Calculated properties

Crystal & Symmetry & System & Functional & Outer atoms move out from slab middle (O) [Å] & Outer atoms move out from slab middle (C) [Å] & Outer atoms move out from slab middle (N) [Å] \\
\hline
Zr6C2O3N & C2/m, No. 12 & (10-1) slab, top layer Zr6C2O3N, then Zr6C2O3N & r2SCAN meta-GGA & 0.01 & 0.13 & 0.08 \\